Simulation summary

| crystal | functional | W_sep [J m⁻²] | shortest nearest-neighbour distance across the interface [Å] | interface dipole Δ [eV] |
|---|---|---|---|---|
| cubic Rb2Te(111)/fluorite CaF2(111) | r2SCAN+rVV10 | 0.171 | 2.89 | -0.361 |